Calculated properties

crystal  space group  system  theory  remark  result
Co6FePd  P3m1  (11-20) face, 3.8 Å film  HSE06  doubtful: the run may have ended in a false, metastable or unconverged electronic or spin state  magnetic moment per atom 1.9 μ_B/atom
Co3NiSe8  C2/m  -  r2SCAN+rVV10  -  enthalpy of formation -0.3 eV/atom
FeGa3  P42/mnm  Na substituting for Fe, 1 in 8  PBEsol+DMFT  -  max. long-lived d moment (PM state) 0.193 μB; instantaneous d-shell moment (maximum over sites) 1.680 μB
Rb6HgS4  P63mc  Tl substituting for Hg, 1 in 4  HSE06  -  calculated largest gap near EF 1.487 eV; calculated energy gap between occupied and unoccupied states 0.496 eV; net spin magnetic moment per cell 1 μB; highest spin moment of any atom 0.185 μB